Y₆Al₂SiS₁₄ (P3, trigonal) / r2SCAN / maximum thickness-shear-mode (TSM) coupling coefficient k² 21.9 % / highest transverse thin-film piezoelectric coefficient e31,f 1.71 C/m2 / largest piezoelectric energy harvesting (PEH) figure of merit 14.2 GPa
CaH₄C₄O₆ (C222₁, orthorhombic) / r2SCAN / maximum thickness-shear-mode (TSM) coupling coefficient k² 0.6 % / highest transverse thin-film piezoelectric coefficient e31,f 0.12 C/m2 / largest piezoelectric energy harvesting (PEH) figure of merit 0.28 GPa
Ba2MgSnS5 (Cmc21) / r²SCAN+rVV10 and r²SCAN / maximum thickness-shear-mode (TSM) coupling coefficient k² 8.0 % / highest transverse thin-film piezoelectric coefficient e31,f 0.56 C/m2 / largest piezoelectric energy harvesting (PEH) figure of merit 2.6 GPa
K₃Ta₃O₆(BO₃)₂ (P6̄2m, hexagonal) / r2SCAN / maximum thickness-shear-mode (TSM) coupling coefficient k² 0.7 % / highest transverse thin-film piezoelectric coefficient e31,f 0.49 C/m2 / largest piezoelectric energy harvesting (PEH) figure of merit 1.3 GPa